InGaN2 (110) [wurtzite (10-10)] with a RuO2 (101) overlayer by r2SCAN+rVV10 → minimum atom–atom distance between film and substrate 1.92 Å, interface dipole potential 0.29 eV
Si (001)/Ca5Si3 interface by r2SCAN with HSE06 band edges (remark: this method failed its lab check) → n-type barrier height 0.61 eV, p-type barrier height 0.50 eV
GaAs (110) on CuInSe2 (110) by r2SCAN+rVV10 with HSE06 band edges (remark: this method missed its lab check) → conduction band offset (GaAs relative to CuInSe2) 0.81 eV
Pt3Sn (111)/shcherbinaite-structured V2O5 (001) interface by r2SCAN+rVV10 → equilibrium interfacial distance d0 1.92 Å
P3121 Se(10-10) on P63/mmc WSe2(0001) by r2SCAN+rVV10 → W_sep 0.26 J/m2, minimum atom–atom distance between film and substrate 3.34 Å, interface dipole potential 0.00 eV
InGaN (18.75% In)/InAlN (31.25% In) heterojunction, (0001) orientation, at the in-plane lattice constant of ZnO by HSE06 + spin-orbit coupling → conduction band offset (In0.3125Al0.6875N relative to In0.1875Ga0.8125N) 0.389 eV, computed band gap Eg of In0.1875Ga0.8125N 2.402 eV, computed band gap Eg of In0.3125Al0.6875N 2.947 eV
single-layer GaTe/Tl (0001) by r2SCAN+rVV10 with HSE06 band edges (remark: this method failed a lab check: a barrier's change between two contacts, against spectra) → n-type barrier height 0.358 eV, p-type barrier height 1.764 eV
Hg0.0625Zn0.625Cd0.3125S/Zn0.75Cd0.25Se0.9375Te0.0625 heterojunction, (001) orientation, at the in-plane lattice constant of ZnSe by HSE06 + spin-orbit coupling → conduction band offset (Zn0.75Cd0.25Se0.9375Te0.0625 relative to Hg0.0625Zn0.625Cd0.3125S) 0.118 eV, valence band offset (Hg0.0625Zn0.625Cd0.3125S relative to Zn0.75Cd0.25Se0.9375Te0.0625) -0.739 eV, computed band gap Eg of Hg0.0625Zn0.625Cd0.3125S 2.459 eV, computed band gap Eg of Zn0.75Cd0.25Se0.9375Te0.0625 1.837 eV
LaZn5 on 6H-SiC(000-1) by r²SCAN → interface energy per unit area 1.69 J/m2
InGaN2 (100) [wurtzite (11-20)] with a ScF3 (100) overlayer by r2SCAN+rVV10 → W_sep 1.64 J/m2, minimum atom–atom distance between film and substrate 2.13 Å, interface dipole potential 2.36 eV
SnS2/TiNBr bilayer by HSE06 with r2SCAN's spin-orbit shift → computed band gap Eg of TiNBr 1.597 eV, computed band gap Eg of SnS2 2.457 eV
Fm-3m Pt(111) on Fm-3m Au(111) by r2SCAN+rVV10 → W_sep 2.98 J/m2, minimum atom–atom distance between film and substrate 2.66 Å, ΔΦ (Pt relative to Au) 0.56 eV